{"compound": "tetragonal Hf3Te2", "space_group": "No. 139", "system": "+0.75% equibiaxial strain in (001)", "method": "rVV10", "computed VBM–CBM gap [eV]": 0.0}
{"compound": "triclinic Al2Cu2Te2SeS", "space_group": "No. 1", "method": "HSE06 hybrid DFT", "computed VBM–CBM gap [eV]": 2.3}
{"compound": "monoclinic GaAlInP2Sb", "space_group": "No. 8", "method": "rSCAN", "computed VBM–CBM gap [eV]": 0.0}
{"compound": "TiCoIrAl", "space_group": "Pmmm", "method": "r2SCAN meta-GGA", "computed VBM–CBM gap [eV]": 0.0}